Calculated properties

r²SCAN+rVV10 run on uranic oxide (P-1) finished: net magnetic moment μ = 0.00 μ_B/atom
DD-r²SCANH run on Si2ON2 (Cmc21) finished: DD-r²SCANH Eg(min. direct) − Eg(fundamental) = 0.00 eV
r2SCAN meta-GGA run on ZrIr2Be2 (I4/mmm) finished: enthalpy of formation = -0.72 eV atom⁻¹
r2SCAN meta-GGA run on Cr3Te4 (C2/m) finished: V/N = 25.1 Å^3/atom
r2SCAN meta-GGA run on OsTiLaO6 (Cmm2) finished: calculated density = 6.74 g/cm^3, formation energy with respect to competing phases = 19 meV per atom, crystal binding energy relative to isolated atoms = 6.38 eV atom⁻¹
HSE06 hybrid DFT run on caesium lead triiodide (P21/m) finished: calculated bandgap energy = 2.84 eV
r2SCAN meta-GGA run on NbEuNaKO5 (P4/nmm) finished: calculated density = 4.85 g/cm^3, formation energy with respect to competing phases = -28 meV per atom, crystal binding energy relative to isolated atoms = 5.51 eV atom⁻¹
r2SCAN meta-GGA run on Mn2V3 (P4/nmm) finished: largest local moment = 3.14 Bohr magnetons, μ0M = 0.00 T, absolute DOS spin polarization at EF = 0.0 %
DD-r²SCANH with spin-orbit coupling run on SrBa2Cl6 (P-6) finished: calculated bandgap energy = 7.50 eV
r2SCAN meta-GGA run on PbPt2Ba (P63/mmc) finished: net magnetic moment μ = 0.00 μ_B/atom
DFT (PBE) run on BaCsBr3 (Pnma), nonmagnetic calculation finished: calculated minimum direct band gap = 4.37 eV
r2SCAN meta-GGA run on CeIr4Al4 (P4/nmm) (remark: the magnetic order is undecided) finished: largest local moment = 0.76 Bohr magnetons, μ0M = 0.06 T, absolute DOS spin polarization at EF = 38 %, FM stabilisation energy against the most favourable competing order = 0.0 meV per magnetic atom